Calculated properties

r²SCAN gives Sc9Al3N2 (space group P4/mmm) (remark: the magnetic order is undecided) a highest magnetic moment on any atom of 0.48 Bohr magnetons, a volume magnetization μ_0M of 0.00 T, an unsigned degree of spin polarisation at E_F of 0.00 % and an energy by which FM order is favored over the best competing order of -2 meV per magnetic atom.